Relaxed structures from a DFT study of an Al vacancy near the interface of pseudomorphic Al0.25Ga0.75N on GaN(0001)

They can include metastable forms and reference structures, such as a clean host or a free molecule. Learned potentials proposed many of the starting structures, and made any amorphous part.

A periodic cell (Al19Ga140N160, charge +4, net moment 1 μB), relaxed in r2SCAN:
319
Lattice="12.7344 0 0 0 11.0283 0 0 0 25.7721" pbc="T T T"
N 3.181 1.842 0.679
N 6.362 1.843 0.724
N 9.547 1.841 0.677
N 12.733 1.843 0.722
N 1.589 4.598 0.723
N 4.774 4.597 0.723
N 7.953 4.598 0.723
N 11.142 4.598 0.723
N 3.18 7.36 0.723
N 6.364 7.358 0.677
N 9.548 7.358 0.723
N 12.732 7.357 0.678
N 1.591 10.113 0.722
N 4.77 10.114 0.723
N 7.957 10.113 0.723
N 11.139 10.112 0.722
Ga 1.595 0.926 1.347
Ga 4.767 0.926 1.349
Ga 7.962 0.927 1.346
Ga 11.135 0.926 1.344
Ga 3.181 3.673 1.348
Ga 9.549 3.674 1.344
Ga 1.583 6.441 1.345
Ga 4.778 6.441 1.343
Ga 7.951 6.441 1.343
Ga 11.146 6.44 1.345
Ga 6.364 9.19 1.346
Ga 12.732 9.189 1.345
Ga 6.365 3.679 1.358
Ga 12.732 3.68 1.356
Ga 3.181 9.196 1.358
Ga 9.549 9.194 1.356
N 1.598 0.926 3.307
N 4.776 0.925 3.311
N 7.964 0.927 3.306
N 11.145 0.925 3.302
N 0.003 3.681 3.309
N 3.185 3.678 3.307
N 6.37 3.68 3.313
N 9.555 3.679 3.301
N 1.592 6.44 3.303
N 4.779 6.44 3.301
N 7.961 6.44 3.3
N 11.148 6.439 3.302
N 0.003 9.194 3.302
N 3.187 9.197 3.314
N 6.368 9.195 3.306
N 9.555 9.196 3.309
Ga 0.002 1.843 3.926
Ga 3.187 1.843 3.935
Ga 6.372 1.842 3.93
Ga 9.558 1.844 3.929
Ga 1.593 4.602 3.925
Ga 4.778 4.603 3.922
Ga 7.967 4.602 3.923
Ga 11.146 4.601 3.927
Ga 0.002 7.359 3.93
Ga 3.186 7.356 3.924
Ga 6.372 7.356 3.926
Ga 9.556 7.357 3.925
Ga 1.592 10.115 3.926
Ga 4.779 10.115 3.932
Ga 7.964 10.114 3.924
Ga 11.148 10.116 3.928
N 0.009 1.844 5.892
N 3.194 1.844 5.911
N 6.377 1.843 5.907
N 9.566 1.845 5.895
N 1.596 4.603 5.893
N 4.784 4.606 5.89
N 7.973 4.603 5.888
N 11.153 4.601 5.893
N 0.007 7.362 5.895
N 3.19 7.359 5.891
N 6.378 7.358 5.89
N 9.562 7.359 5.89
N 1.597 10.116 5.894
N 4.783 10.117 5.91
N 7.971 10.115 5.891
N 11.154 10.119 5.896
Ga 1.592 0.922 6.503
Ga 4.786 0.926 6.509
Ga 7.981 0.922 6.498
Ga 11.157 0.926 6.514
Ga 0.006 3.679 6.511
Ga 3.19 3.694 6.496
Ga 6.381 3.693 6.492
Ga 9.564 3.684 6.507
Ga 1.596 6.441 6.504
Ga 4.784 6.445 6.5
Ga 7.973 6.441 6.503
Ga 11.151 6.438 6.508
Ga 0.007 9.197 6.513
Ga 3.182 9.193 6.502
Ga 6.385 9.193 6.497
Ga 9.565 9.195 6.506
N 1.599 0.922 8.484
N 4.792 0.928 8.537
N 7.992 0.922 8.476
N 11.169 0.927 8.492
N 0.011 3.673 8.49
N 3.194 3.701 8.475
N 6.388 3.698 8.471
N 9.569 3.682 8.479
N 1.598 6.444 8.475
N 4.787 6.449 8.472
N 7.977 6.443 8.474
N 11.156 6.438 8.478
N 0.015 9.202 8.489
N 3.182 9.192 8.488
N 6.39 9.192 8.475
N 9.568 9.198 8.479
Ga 3.163 1.872 9.031
Ga 6.428 1.869 9.03
Ga 4.789 10.072 9.037
Ga 0.018 1.842 9.116
Ga 9.584 1.85 9.092
Ga 1.591 4.613 9.082
Ga 4.794 4.616 9.071
Ga 7.989 4.612 9.085
Ga 11.157 4.604 9.096
Ga 3.189 7.347 9.088
Ga 0.007 7.361 9.091
Ga 6.387 7.351 9.083
Ga 9.569 7.359 9.09
Ga 1.596 10.12 9.105
Ga 7.983 10.112 9.086
Ga 11.156 10.117 9.098
N 4.802 4.614 11.046
N 0.06 1.828 11.122
N 9.588 1.844 11.068
N 3.201 1.871 11.073
N 6.417 1.858 11.067
N 1.598 4.608 11.055
N 7.986 4.604 11.062
N 11.162 4.598 11.071
N 0.01 7.366 11.061
N 3.194 7.351 11.067
N 6.384 7.361 11.057
N 9.568 7.359 11.062
N 1.609 10.138 11.107
N 4.789 10.097 11.078
N 7.974 10.118 11.065
N 11.158 10.121 11.072
Ga 4.806 0.932 11.242
Ga 3.203 3.716 11.635
Ga 6.39 3.71 11.646
Ga 1.661 0.933 11.723
Ga 8.009 0.917 11.663
Ga 11.176 0.92 11.696
Ga 0.015 3.683 11.684
Ga 9.574 3.683 11.686
Ga 1.589 6.442 11.676
Ga 4.795 6.449 11.674
Ga 7.982 6.444 11.672
Ga 11.155 6.438 11.685
Ga 0.001 9.195 11.683
Ga 3.18 9.179 11.662
Ga 6.402 9.187 11.665
Ga 9.571 9.192 11.678
N 8.027 0.929 13.646
N 6.376 3.703 13.616
N 3.186 3.953 13.562
N 7.949 6.461 13.646
N 3.162 9.165 13.63
N 6.386 9.161 13.649
N 9.553 9.2 13.637
N 11.165 0.934 13.672
N 9.559 3.636 13.662
N 0.004 3.667 13.65
N 11.169 6.449 13.656
N 1.538 6.467 13.655
N 4.826 6.478 13.657
N 12.723 9.159 13.659
N 1.757 0.963 13.844
Al 9.617 1.844 14.267
Ga 1.535 4.626 14.287
Ga 4.819 4.635 14.285
Ga 8.014 4.642 14.28
Ga 11.138 4.606 14.287
Ga 3.164 7.286 14.279
Al 6.407 7.326 14.262
Al 12.705 7.349 14.266
Ga 9.565 7.363 14.282
Ga 1.563 9.984 14.34
Ga 7.983 10.105 14.297
Ga 11.135 10.11 14.295
Ga 12.713 1.879 14.352
Ga 6.697 2.03 14.366
Ga 4.766 9.751 14.378
N 2.972 1.242 14.476
N 3.007 1.433 15.735
N 9.517 1.837 16.153
N 6.337 1.878 16.204
N 1.527 4.574 16.233
N 4.8 4.58 16.227
N 7.908 4.572 16.226
N 11.155 4.573 16.237
N 12.702 7.341 16.156
N 3.169 7.375 16.231
N 6.367 7.354 16.15
N 9.536 7.385 16.234
N 4.732 10.054 16.232
N 7.976 10.091 16.237
N 11.088 10.089 16.242
N 12.668 1.881 16.273
N 1.579 10.032 16.255
Ga 4.789 0.878 16.781
Ga 1.429 0.842 16.868
Ga 7.976 0.898 16.883
Ga 11.076 0.909 16.884
Al 6.358 3.698 16.875
Ga 9.536 3.668 16.864
Al 12.691 3.679 16.884
Ga 3.161 3.975 16.944
Ga 7.955 6.432 16.867
Ga 11.119 6.426 16.867
Ga 1.539 6.477 16.872
Ga 4.792 6.484 16.87
Ga 12.669 9.148 16.884
Al 3.142 9.161 16.886
Ga 6.399 9.161 16.888
Al 9.538 9.178 16.86
N 4.699 0.949 18.705
N 6.35 3.675 18.732
N 12.713 3.679 18.749
N 3.165 9.184 18.741
N 9.529 9.19 18.736
N 1.605 0.938 18.768
N 7.964 0.939 18.802
N 11.082 0.935 18.814
N 3.164 3.643 18.787
N 9.531 3.636 18.801
N 1.542 6.451 18.804
N 4.794 6.45 18.8
N 7.908 6.451 18.802
N 11.157 6.451 18.806
N 12.711 9.149 18.813
N 6.348 9.154 18.807
Al 3.157 1.832 19.399
Ga 6.341 1.846 19.418
Al 9.528 1.843 19.437
Ga 12.702 1.849 19.438
Ga 7.945 4.594 19.438
Ga 11.121 4.596 19.442
Ga 3.167 7.353 19.446
Al 6.357 7.351 19.437
Ga 9.534 7.36 19.437
Al 12.709 7.35 19.439
Ga 1.575 10.096 19.437
Ga 4.747 10.107 19.419
Ga 7.954 10.103 19.443
Ga 11.11 10.102 19.445
Ga 1.537 4.601 19.457
Ga 4.791 4.6 19.453
N 3.17 1.84 21.269
N 9.532 1.84 21.306
N 6.352 7.354 21.305
N 12.722 7.351 21.308
N 6.343 1.874 21.352
N 12.722 1.875 21.369
N 1.547 4.577 21.378
N 4.793 4.577 21.373
N 7.91 4.576 21.372
N 11.16 4.577 21.377
N 3.171 7.391 21.375
N 9.536 7.391 21.374
N 1.61 10.095 21.367
N 4.727 10.101 21.352
N 7.977 10.092 21.374
N 11.094 10.09 21.378
Ga 1.586 0.926 21.992
Ga 4.75 0.927 21.991
Ga 7.948 0.925 21.994
Ga 11.118 0.923 21.998
Ga 3.17 3.663 21.995
Al 6.355 3.674 21.992
Ga 9.536 3.669 22
Al 12.717 3.676 21.997
Ga 1.571 6.442 22.004
Ga 4.771 6.442 22.003
Ga 7.939 6.439 21.999
Ga 11.135 6.439 22
Al 3.171 9.196 21.989
Ga 6.352 9.186 21.993
Al 9.536 9.19 21.998
Ga 12.719 9.183 21.998
N 1.62 0.943 23.931
N 4.729 0.943 23.93
N 7.981 0.943 23.934
N 11.099 0.942 23.938
N 3.175 3.636 23.933
N 9.541 3.639 23.94
N 6.357 3.676 23.871
N 12.726 3.678 23.875
N 1.55 6.455 23.941
N 4.801 6.454 23.94
N 7.915 6.455 23.939
N 11.169 6.456 23.94
N 3.176 9.194 23.869
N 6.355 9.155 23.934
N 9.54 9.193 23.877
N 12.727 9.154 23.938
Ga 12.727 1.845 24.549
Ga 7.945 4.595 24.55
Ga 1.589 10.111 24.548
Ga 4.762 10.111 24.549
Ga 7.953 10.11 24.549
Ga 11.13 10.11 24.55
Al 3.175 1.84 24.559
Ga 6.357 1.845 24.551
Al 9.541 1.841 24.556
Ga 1.58 4.594 24.551
Ga 4.772 4.593 24.55
Ga 11.138 4.596 24.55
Ga 3.176 7.362 24.551
Al 6.359 7.356 24.557
Ga 9.542 7.36 24.551
Al 12.726 7.356 24.559

A periodic cell (Al19Ga140N160, charge +4, net moment 1 μB), relaxed in r2SCAN:
319
Lattice="12.7344 0 0 0 11.0283 0 0 0 25.7721" pbc="T T T"
N 0.003 1.837 0.719
N 3.185 1.836 0.676
N 6.367 1.837 0.719
N 9.553 1.834 0.674
N 1.592 4.59 0.721
N 4.776 4.59 0.72
N 7.957 4.59 0.719
N 11.147 4.59 0.72
N 0.003 7.349 0.676
N 3.184 7.35 0.72
N 6.366 7.348 0.674
N 9.552 7.351 0.72
N 1.594 10.107 0.72
N 4.774 10.106 0.719
N 7.962 10.105 0.72
N 11.143 10.105 0.719
Ga 1.6 0.92 1.346
Ga 4.772 0.919 1.345
Ga 7.967 0.919 1.341
Ga 11.141 0.919 1.343
Ga 3.185 3.667 1.348
Ga 9.554 3.667 1.342
Ga 1.589 6.432 1.346
Ga 4.782 6.433 1.344
Ga 7.956 6.433 1.341
Ga 11.151 6.433 1.343
Ga 0.002 9.181 1.343
Ga 6.369 9.181 1.341
Ga 0.003 3.673 1.357
Ga 6.369 3.673 1.355
Ga 3.186 9.187 1.353
Ga 9.554 9.187 1.355
N 1.599 0.922 3.304
N 4.777 0.921 3.303
N 7.967 0.922 3.297
N 11.147 0.921 3.299
N 0.006 3.678 3.311
N 3.187 3.675 3.307
N 6.37 3.679 3.308
N 9.557 3.675 3.298
N 1.594 6.434 3.305
N 4.781 6.435 3.303
N 7.963 6.436 3.297
N 11.15 6.436 3.3
N 0.005 9.19 3.3
N 3.187 9.191 3.305
N 6.372 9.19 3.297
N 9.557 9.192 3.306
Ga 0.002 1.838 3.931
Ga 3.187 1.84 3.938
Ga 6.373 1.838 3.925
Ga 9.556 1.84 3.932
Ga 1.596 4.598 3.937
Ga 4.777 4.598 3.933
Ga 7.966 4.599 3.925
Ga 11.145 4.599 3.93
Ga 0.002 7.357 3.935
Ga 3.186 7.355 3.93
Ga 6.373 7.355 3.93
Ga 9.555 7.354 3.929
Ga 1.594 10.111 3.93
Ga 4.779 10.109 3.928
Ga 7.963 10.111 3.927
Ga 11.148 10.112 3.933
N 0.008 1.843 5.893
N 3.192 1.845 5.907
N 6.38 1.841 5.886
N 9.564 1.843 5.891
N 1.601 4.601 5.909
N 4.782 4.601 5.903
N 7.972 4.602 5.885
N 11.152 4.603 5.891
N 0.007 7.363 5.896
N 3.19 7.362 5.893
N 6.378 7.358 5.888
N 9.561 7.358 5.889
N 1.599 10.116 5.891
N 4.783 10.111 5.889
N 7.97 10.114 5.886
N 11.154 10.116 5.895
Ga 1.595 0.92 6.51
Ga 4.794 0.918 6.502
Ga 7.974 0.921 6.509
Ga 11.153 0.924 6.52
Ga 0.001 3.677 6.511
Ga 3.193 3.682 6.517
Ga 6.386 3.679 6.498
Ga 9.561 3.681 6.511
Ga 1.599 6.449 6.509
Ga 4.786 6.449 6.504
Ga 7.971 6.44 6.51
Ga 11.151 6.441 6.515
Ga 0.01 9.201 6.523
Ga 3.189 9.201 6.518
Ga 6.381 9.196 6.509
Ga 9.562 9.196 6.514
N 1.599 0.925 8.484
N 4.801 0.918 8.47
N 7.979 0.925 8.47
N 11.163 0.93 8.489
N 0.002 3.677 8.489
N 3.197 3.686 8.53
N 6.392 3.683 8.469
N 9.565 3.683 8.475
N 7.973 6.442 8.474
N 11.156 6.445 8.481
N 1.599 6.456 8.483
N 4.787 6.459 8.475
N 0.018 9.209 8.495
N 3.187 9.207 8.491
N 6.384 9.2 8.472
N 9.566 9.2 8.479
Ga 3.206 1.803 9.047
Ga 1.569 4.626 9.049
Ga 4.827 4.629 9.038
Ga 0.014 1.839 9.114
Ga 6.393 1.841 9.085
Ga 9.566 1.846 9.095
Ga 7.983 4.609 9.091
Ga 11.143 4.611 9.096
Ga 0.002 7.374 9.102
Ga 3.194 7.371 9.098
Ga 6.391 7.37 9.092
Ga 9.562 7.364 9.099
Ga 1.601 10.126 9.126
Ga 4.795 10.107 9.096
Ga 7.974 10.119 9.098
Ga 11.152 10.119 9.105
N 6.396 1.848 11.045
N 0.038 1.843 11.108
N 3.223 1.835 11.068
N 9.575 1.848 11.059
N 1.591 4.618 11.083
N 4.812 4.624 11.066
N 7.978 4.608 11.06
N 11.153 4.615 11.067
N 0.014 7.379 11.074
N 3.192 7.369 11.076
N 6.384 7.361 11.059
N 9.562 7.361 11.066
N 4.791 10.11 11.055
N 7.972 10.12 11.064
N 11.159 10.121 11.073
N 1.611 10.167 11.127
Ga 3.207 3.688 11.262
Ga 4.826 0.915 11.697
Ga 7.983 0.924 11.688
Ga 11.152 0.923 11.689
Ga 1.646 0.977 11.735
Ga 6.404 3.67 11.652
Ga 9.563 3.68 11.677
Ga 12.723 3.685 11.669
Ga 7.974 6.443 11.688
Ga 1.599 6.47 11.679
Ga 4.793 6.47 11.668
Ga 11.15 6.455 11.69
Ga 0.012 9.221 11.704
Ga 3.203 9.214 11.693
Ga 6.386 9.201 11.688
Ga 9.561 9.2 11.684
N 4.947 0.821 13.587
N 6.39 3.658 13.617
N 12.703 3.679 13.633
N 9.562 9.194 13.639
N 8.024 0.938 13.656
N 11.121 0.936 13.661
N 9.558 3.634 13.651
N 7.935 6.441 13.661
N 1.562 6.478 13.659
N 4.805 6.468 13.65
N 11.18 6.47 13.663
N 6.391 9.141 13.656
N 0.024 9.206 13.677
N 3.189 9.196 13.655
N 1.709 1.046 13.85
Ga 6.388 1.814 14.265
Al 9.551 1.837 14.266
Ga 12.623 1.884 14.342
Ga 8.009 4.598 14.28
Ga 11.081 4.63 14.287
Ga 3.188 7.367 14.304
Al 6.408 7.379 14.263
Ga 9.548 7.367 14.283
Al 12.705 7.411 14.272
Ga 4.797 10.098 14.266
Ga 7.97 10.114 14.27
Ga 11.135 10.113 14.295
Ga 1.273 4.774 14.384
Ga 5.093 4.759 14.363
Ga 1.623 10.077 14.351
N 2.557 1.969 14.486
N 2.736 1.901 15.744
N 9.535 1.837 16.158
N 6.361 1.864 16.225
N 4.791 4.548 16.208
N 1.518 4.591 16.237
N 7.909 4.559 16.228
N 11.153 4.573 16.234
N 6.354 7.319 16.153
N 12.717 7.338 16.158
N 3.175 7.375 16.245
N 9.536 7.375 16.236
N 4.731 10.059 16.23
N 7.977 10.079 16.232
N 11.095 10.081 16.245
N 12.663 1.872 16.259
N 1.599 10.035 16.274
Ga 3.147 3.706 16.779
Ga 1.445 0.823 16.866
Ga 5.016 0.751 16.93
Ga 7.997 0.898 16.86
Ga 11.078 0.896 16.882
Al 6.377 3.648 16.869
Ga 9.534 3.659 16.867
Al 12.678 3.664 16.887
Ga 7.953 6.417 16.86
Ga 11.126 6.43 16.865
Ga 1.565 6.475 16.889
Ga 4.768 6.453 16.881
Ga 6.391 9.132 16.859
Ga 12.688 9.149 16.881
Al 3.173 9.17 16.88
Al 9.536 9.172 16.853
N 3.169 3.597 18.707
N 6.355 3.661 18.732
N 12.717 3.664 18.745
N 3.175 9.169 18.748
N 9.537 9.177 18.734
N 1.613 0.923 18.77
N 4.732 0.918 18.782
N 7.978 0.925 18.8
N 11.093 0.922 18.814
N 9.538 3.626 18.805
N 1.548 6.436 18.811
N 4.795 6.428 18.803
N 7.915 6.437 18.8
N 11.164 6.44 18.805
N 6.355 9.133 18.799
N 12.719 9.135 18.815
Al 3.165 1.819 19.395
Ga 6.377 1.845 19.444
Al 9.539 1.828 19.433
Ga 12.712 1.833 19.433
Ga 1.572 4.571 19.415
Ga 4.768 4.566 19.413
Ga 7.947 4.585 19.433
Ga 11.128 4.587 19.438
Ga 3.172 7.339 19.444
Al 6.362 7.331 19.428
Ga 9.54 7.349 19.43
Al 12.716 7.336 19.437
Ga 1.585 10.08 19.434
Ga 4.757 10.061 19.447
Ga 7.958 10.088 19.432
Ga 11.118 10.088 19.439
N 3.177 1.827 21.269
N 9.541 1.827 21.306
N 6.357 7.339 21.301
N 12.728 7.338 21.309
N 6.357 1.863 21.37
N 12.729 1.862 21.367
N 1.559 4.558 21.353
N 4.792 4.558 21.351
N 7.916 4.564 21.371
N 11.167 4.565 21.375
N 3.177 7.377 21.376
N 9.542 7.378 21.372
N 1.618 10.081 21.369
N 4.735 10.08 21.374
N 7.982 10.079 21.372
N 11.101 10.078 21.377
Ga 1.593 0.913 21.986
Ga 4.757 0.914 21.988
Ga 7.96 0.909 21.994
Ga 11.127 0.911 21.991
Ga 3.175 3.651 21.986
Al 6.357 3.667 21.985
Ga 9.542 3.658 21.993
Al 12.728 3.665 21.983
Ga 1.577 6.421 21.99
Ga 4.775 6.421 21.988
Ga 7.945 6.427 21.991
Ga 11.14 6.427 21.994
Al 3.174 9.178 21.992
Ga 6.363 9.168 21.993
Al 9.543 9.178 21.991
Ga 12.726 9.171 21.992
N 1.625 0.933 23.93
N 4.734 0.933 23.93
N 7.988 0.932 23.937
N 11.105 0.933 23.936
N 3.179 3.626 23.929
N 9.546 3.63 23.937
N 6.36 3.669 23.869
N 12.733 3.669 23.868
N 1.554 6.442 23.934
N 4.805 6.442 23.932
N 7.92 6.446 23.936
N 11.173 6.446 23.938
N 6.362 9.142 23.936
N 12.732 9.143 23.937
N 3.179 9.182 23.874
N 9.546 9.183 23.874
Ga 6.362 1.836 24.542
Ga 12.732 1.837 24.542
Ga 1.584 4.584 24.544
Ga 4.774 4.584 24.544
Ga 7.95 4.586 24.542
Ga 11.144 4.586 24.542
Ga 3.179 7.347 24.542
Ga 9.546 7.35 24.544
Ga 1.592 10.101 24.543
Ga 4.767 10.1 24.543
Ga 7.959 10.099 24.544
Ga 11.135 10.1 24.543
Al 3.179 1.831 24.553
Al 9.547 1.832 24.551
Al 6.362 7.343 24.551
Al 12.732 7.345 24.551

A periodic cell (Al19Ga140N160, net moment 1 μB), relaxed in r2SCAN:
319
Lattice="12.7344 0 0 0 11.0283 0 0 0 25.7721" pbc="T T T"
N -0.001 1.839 0.713
N 3.183 1.837 0.667
N 6.366 1.839 0.713
N 9.55 1.837 0.669
N 1.589 4.593 0.713
N 4.776 4.593 0.713
N 7.956 4.594 0.714
N 11.143 4.594 0.714
N -0.001 7.351 0.668
N 3.183 7.353 0.713
N 6.366 7.352 0.668
N 9.55 7.353 0.714
N 1.592 10.108 0.712
N 4.773 10.108 0.712
N 7.96 10.107 0.714
N 11.14 10.107 0.714
Ga 1.596 0.921 1.337
Ga 4.769 0.921 1.337
Ga 7.963 0.921 1.338
Ga 11.136 0.921 1.338
Ga -0.001 3.675 1.349
Ga 3.182 3.669 1.337
Ga 6.366 3.675 1.349
Ga 9.55 3.669 1.338
Ga 1.585 6.435 1.337
Ga 4.779 6.435 1.337
Ga 7.953 6.436 1.338
Ga 11.146 6.436 1.338
Ga -0.001 9.184 1.338
Ga 3.182 9.19 1.349
Ga 6.366 9.184 1.338
Ga 9.55 9.19 1.35
N 1.593 0.92 3.292
N 4.772 0.92 3.292
N 7.96 0.92 3.293
N 11.139 0.92 3.293
N 3.182 3.674 3.293
N 6.366 3.676 3.3
N 9.55 3.674 3.293
N 12.733 3.676 3.3
N 1.588 6.434 3.292
N 4.776 6.434 3.292
N 7.956 6.434 3.293
N 11.143 6.434 3.293
N 3.182 9.191 3.3
N 6.366 9.188 3.293
N 9.55 9.19 3.301
N 12.733 9.188 3.293
Ga -0.001 1.837 3.93
Ga 3.183 1.838 3.933
Ga 6.366 1.837 3.93
Ga 9.55 1.838 3.934
Ga 1.591 4.596 3.93
Ga 4.774 4.596 3.93
Ga 7.959 4.596 3.93
Ga 11.14 4.596 3.93
Ga 3.183 7.351 3.928
Ga 6.367 7.352 3.933
Ga 9.55 7.352 3.931
Ga 12.733 7.352 3.933
Ga 1.59 10.11 3.93
Ga 4.775 10.11 3.93
Ga 7.957 10.11 3.931
Ga 11.142 10.11 3.931
N -0.001 1.837 5.885
N 3.183 1.839 5.886
N 6.367 1.837 5.884
N 9.55 1.839 5.887
N 1.591 4.596 5.885
N 4.774 4.596 5.885
N 7.959 4.596 5.884
N 11.14 4.596 5.884
N 3.183 7.352 5.882
N 6.367 7.353 5.886
N 9.55 7.353 5.886
N 12.732 7.353 5.886
N 1.59 10.11 5.885
N 4.775 10.11 5.885
N 7.958 10.11 5.885
N 11.141 10.11 5.885
Ga 1.59 0.919 6.522
Ga 4.775 0.919 6.521
Ga 7.958 0.919 6.523
Ga 11.141 0.919 6.522
Ga 3.182 3.677 6.521
Ga 6.368 3.676 6.518
Ga 9.55 3.677 6.523
Ga 12.732 3.676 6.519
Ga 1.591 6.435 6.519
Ga 4.774 6.435 6.519
Ga 7.959 6.434 6.523
Ga 11.141 6.434 6.523
Ga 3.182 9.19 6.52
Ga 6.367 9.192 6.522
Ga 9.55 9.191 6.524
Ga 12.732 9.192 6.522
N 1.591 0.92 8.476
N 4.774 0.92 8.476
N 7.958 0.919 8.476
N 11.141 0.919 8.476
N 3.183 3.678 8.476
N 6.369 3.677 8.473
N 9.55 3.677 8.477
N 12.73 3.677 8.473
N 1.59 6.437 8.473
N 4.775 6.437 8.473
N 7.959 6.434 8.477
N 11.14 6.434 8.477
N 3.182 9.189 8.474
N 6.367 9.192 8.475
N 9.55 9.192 8.481
N 12.732 9.192 8.475
Ga 3.183 1.838 9.107
Ga 6.367 1.839 9.112
Ga 9.55 1.839 9.114
Ga 12.732 1.838 9.112
Ga 1.586 4.6 9.103
Ga 4.779 4.6 9.103
Ga 7.96 4.597 9.115
Ga 11.14 4.597 9.115
Ga 3.183 7.352 9.114
Ga 6.367 7.355 9.112
Ga 9.55 7.353 9.116
Ga 12.732 7.355 9.112
Ga 1.59 10.108 9.112
Ga 4.775 10.108 9.112
Ga 7.956 10.112 9.118
Ga 11.143 10.112 9.118
N -0.001 1.84 11.063
N 3.183 1.84 11.072
N 6.367 1.84 11.063
N 9.55 1.839 11.066
N 1.584 4.6 11.055
N 4.781 4.601 11.055
N 7.961 4.598 11.071
N 11.138 4.598 11.071
N 3.183 7.346 11.072
N 6.368 7.354 11.065
N 9.55 7.353 11.072
N 12.732 7.354 11.064
N 1.592 10.107 11.062
N 4.773 10.107 11.062
N 7.954 10.114 11.073
N 11.145 10.114 11.073
Ga 1.598 0.921 11.714
Ga 4.768 0.921 11.713
Ga 7.956 0.924 11.714
Ga 11.143 0.924 11.714
Ga 3.183 3.675 11.661
Ga 6.367 3.675 11.695
Ga 9.55 3.674 11.709
Ga 12.732 3.675 11.695
Ga 1.586 6.435 11.706
Ga 4.779 6.435 11.707
Ga 7.957 6.436 11.71
Ga 11.142 6.436 11.71
Ga 0.002 9.192 11.714
Ga 3.182 9.19 11.699
Ga 6.363 9.192 11.713
Ga 9.55 9.194 11.701
N 1.435 0.824 13.615
N 4.929 0.823 13.614
N 6.376 3.679 13.647
N 12.722 3.678 13.647
N 3.182 3.953 13.575
N 3.182 9.177 13.648
N 9.549 9.191 13.649
N 8.002 0.94 13.672
N 11.097 0.94 13.673
N 9.549 3.64 13.671
N 7.932 6.447 13.672
N 11.166 6.447 13.672
N 1.548 6.466 13.669
N 4.817 6.467 13.67
N 6.378 9.14 13.672
N 12.72 9.139 13.672
Ga 6.376 1.85 14.305
Al 9.55 1.841 14.28
Ga 12.724 1.85 14.305
Ga 1.535 4.619 14.312
Ga 4.83 4.62 14.311
Ga 7.967 4.596 14.29
Ga 11.131 4.596 14.29
Ga 3.182 7.346 14.289
Al 6.38 7.353 14.279
Ga 9.55 7.356 14.288
Al 12.719 7.353 14.279
Ga 1.596 10.086 14.3
Ga 4.768 10.086 14.3
Ga 7.957 10.113 14.286
Ga 11.142 10.113 14.286
N 9.55 1.839 16.174
N 7.928 4.575 16.248
N 11.171 4.575 16.248
N 6.371 7.347 16.173
N 12.728 7.347 16.173
N 3.183 7.382 16.247
N 9.55 7.386 16.247
N 7.99 10.091 16.246
N 11.109 10.09 16.246
N 6.376 1.875 16.254
N 12.723 1.875 16.254
N 1.55 4.581 16.252
N 4.815 4.581 16.252
N 1.618 10.074 16.252
N 4.746 10.074 16.252
N 3.182 1.831 16.391
Ga 1.571 0.902 16.839
Ga 4.793 0.902 16.839
Ga 3.182 3.693 16.84
Al 9.549 9.189 16.846
Ga 7.97 0.919 16.854
Ga 11.129 0.919 16.854
Al 6.371 3.672 16.858
Ga 9.549 3.667 16.856
Al 12.728 3.672 16.858
Ga 1.581 6.442 16.857
Ga 4.784 6.443 16.857
Ga 7.955 6.433 16.854
Ga 11.144 6.433 16.854
Al 3.182 9.185 16.853
Ga 6.372 9.177 16.853
Ga 12.726 9.177 16.853
N 6.367 3.674 18.745
N 12.731 3.674 18.745
N 3.182 9.186 18.743
N 9.549 9.188 18.738
N 1.612 0.928 18.812
N 4.753 0.928 18.812
N 7.994 0.935 18.811
N 11.105 0.935 18.811
N 3.182 3.647 18.81
N 9.549 3.635 18.811
N 7.926 6.449 18.81
N 11.173 6.449 18.81
N 1.556 6.452 18.811
N 4.809 6.452 18.811
N 6.369 9.147 18.81
N 12.729 9.147 18.81
Al 3.183 1.833 19.39
Ga 6.369 1.841 19.416
Al 9.55 1.836 19.415
Ga 12.73 1.841 19.416
Ga 1.583 4.592 19.416
Ga 4.782 4.592 19.417
Ga 7.954 4.59 19.418
Ga 11.145 4.59 19.418
Al 6.369 7.35 19.415
Al 12.731 7.35 19.415
Ga 3.182 7.356 19.417
Ga 9.55 7.357 19.415
Ga 1.594 10.1 19.415
Ga 4.771 10.1 19.415
Ga 7.965 10.103 19.415
Ga 11.134 10.103 19.415
N 3.183 1.836 21.288
N 9.55 1.836 21.303
N 6.367 7.35 21.303
N 12.733 7.35 21.303
N 6.367 1.874 21.373
N 12.732 1.874 21.373
N 1.557 4.574 21.372
N 4.808 4.574 21.372
N 7.926 4.574 21.373
N 11.174 4.575 21.373
N 3.183 7.387 21.373
N 9.55 7.389 21.372
N 1.623 10.086 21.372
N 4.742 10.086 21.372
N 7.991 10.088 21.372
N 11.108 10.088 21.372
Ga 1.599 0.922 21.97
Ga 4.766 0.922 21.97
Ga 7.965 0.92 21.977
Ga 11.135 0.92 21.977
Ga 3.182 3.663 21.971
Al 6.367 3.674 21.977
Ga 9.55 3.666 21.978
Al 12.732 3.674 21.977
Ga 1.584 6.435 21.977
Ga 4.781 6.435 21.977
Ga 7.952 6.435 21.977
Ga 11.147 6.435 21.977
Al 3.182 9.188 21.977
Ga 6.367 9.181 21.976
Al 9.55 9.188 21.977
Ga 12.732 9.181 21.976
N 1.626 0.938 23.928
N 4.739 0.938 23.928
N 7.993 0.938 23.932
N 11.106 0.937 23.932
N 3.182 3.634 23.928
N 9.549 3.634 23.933
N 6.366 3.675 23.869
N 12.733 3.675 23.868
N 1.556 6.452 23.932
N 4.809 6.452 23.932
N 7.923 6.452 23.932
N 11.176 6.452 23.932
N 6.366 9.149 23.932
N 12.733 9.149 23.932
N 3.182 9.188 23.868
N 9.549 9.189 23.869
Ga 0 1.841 24.532
Al 3.183 1.837 24.541
Ga 6.365 1.841 24.533
Al 9.55 1.837 24.543
Ga 1.587 4.591 24.533
Ga 4.777 4.591 24.533
Ga 7.954 4.591 24.535
Ga 11.145 4.592 24.535
Al -0.001 7.351 24.543
Ga 3.183 7.355 24.534
Al 6.366 7.351 24.543
Ga 9.55 7.355 24.535
Ga 1.595 10.107 24.532
Ga 4.77 10.106 24.532
Ga 7.962 10.106 24.534
Ga 11.137 10.106 24.534
